{"formula": "BaMn2V2O8", "sg": "I41/acd", "case": "(110) surface", "xc": "r2SCAN+U", "surface formation energy [J/m²]": 0.90}
{"formula": "TmPt2Cu", "sg": "P4/mmm", "xc": "r2SCAN", "crystallographic density Dx [g/cc]": 16.03, "formation energy with respect to competing phases [meV/atom]": -12, "electronic DOS g(EF) [per eV per atom]": 0.14}